First-principles data

RPBE gives CuAu-ordered GaAlN$_2$ in P-4m2 (+1% biaxial strain in the (001) plane) an energy relative to the unstrained cell of 1.791 meV/atom and a mean in-plane stress, positive in tension of 2.444 GPa.
PBEsol predicts that MgSnZn2O4 in P-42m (+1.6% uniaxial strain along [001], other dimensions held) has an energy relative to the unstrained cell of 1.178 meV/atom and a uniaxial stress, positive in tension of 2.154 GPa.
PET-OMat-S (machine-learned potential) gives AgBiO$_3$ (silver bismuth oxide) in R-3 (+3.6% uniaxial strain along [0001]) an energy relative to the unstrained cell of 3.341 meV/atom and a uniaxial stress, positive in tension of 1.899 GPa.
SevenNet-l3i5 (machine-learned potential) gives ScInSi$_2$O$_7$ in C2 (-2% biaxial strain in the (001) plane) an energy relative to the unstrained cell of 6.438 meV/atom and a mean in-plane stress, positive in tension of -4.307 GPa.
PBEsol predicts that Li$_4$Cl$_3$Br in C2/m (+3% biaxial strain in the (001) plane, other dimensions held) has an energy relative to the unstrained cell of 6.624 meV/atom and a mean in-plane stress, positive in tension of 2.039 GPa.
PET-MAD-S 1.6 (machine-learned potential) predicts that RhGe (rhodium germanide) in Pm-3m (+6.75% shear strain between [110] and [001]) has an energy relative to the unstrained cell of 6.164 meV/atom and a shear stress of 2.288 GPa.
MACE-MPA-0 (machine-learned potential) gives WVO$_4$ (tungsten vanadium oxide) in Cmmm (+2.4% uniaxial strain along [100], other dimensions held) (remark: doubtful: it relaxed to a cell whose proportions differ from the given one's by over 8%) an energy relative to the unstrained cell of 7.967 meV/atom and a uniaxial stress, positive in tension of 9.026 GPa.
EAM (force field) predicts that PdNi$_6$Al intermetallic in P4/mmm (-1.6% biaxial strain in the (001) plane) has an energy relative to the unstrained cell of 3.002 meV/atom and a mean in-plane stress, positive in tension of -2.623 GPa.